First-principles data

- SnHgS₂ (R3m): r2SCAN+rVV10 hole mass (harmonic mean over directions) 0.778 m_e
- BaSrZr₂O₆ (P4/mmm): DFT-r2SCAN (remark: doubtful) hole mass (harmonic mean over directions) 1.238 m_e